First-principles data

wurtzite GaN with Zn on 12.5% of the cation sites and Si on 12.5% of the cation sites, stress-free, one quasi-random Ga36Zn6Si6N48 cell
functional: r2SCAN
remark: not checked against measurements
longitudinal bulk acoustic wave velocity along the c axis, open circuit: 8.22 km s⁻¹

wurtzite ZnO with 50% Mg on the cation sublattice, (0001) film, -2% biaxial strain, one Zn24Mg24O48 SQS
functional: r2SCAN
remark: not checked against measurements
longitudinal bulk acoustic wave velocity along the c axis, open circuit: 7.58 km s⁻¹

wurtzite GaN with In on 16.7% of the cation sites, (0001) film at +1% biaxial strain, one quasi-random Ga40In8N48 cell
functional: PBEsol
remark: not checked against measurements
longitudinal bulk acoustic wave velocity along the c axis, open circuit: 7.32 km s⁻¹

wurtzite-type AlN with calcium substituted on 4.17% and titanium on 4.17% of the cation sites, zero pressure, one Al44Ca2Ti2N48 SQS
functional: r2SCAN
longitudinal bulk acoustic wave velocity along the c axis, open circuit: 10.50 km s⁻¹

wurtzite Zn0.67Mg0.33O with Y on 8.33% of the cation sites and compensating vacancies on 4.17% of the cation sites, stress-free, one quasi-random Zn26Mg16Y4O48 cell
functional: r²SCAN+rVV10
remark: not checked against measurements
longitudinal bulk acoustic wave velocity along the c axis, open circuit: 6.42 km s⁻¹

layer-ordered wurtzite AlN with Y on 16.7% of cation sites, all in every second (0001) cation layer, Al40Y8N48 cell at its equilibrium lattice parameters
functional: LDA
longitudinal bulk acoustic wave velocity along the c axis, open circuit: 9.21 km s⁻¹

wurtzite GaN with 16.7% B on the cation sublattice, (0001) film, +2% biaxial strain, one Ga40B8N48 SQS
functional: PBEsol
remark: not checked against measurements
longitudinal bulk acoustic wave velocity along the c axis, open circuit: 8.29 km s⁻¹

wurtzite Al0.75Sc0.25N with La on 2.08% of the cation sites, stress-free, one quasi-random Al35Sc12LaN48 cell
functional: LDA
longitudinal bulk acoustic wave velocity along the c axis, open circuit: 8.93 km s⁻¹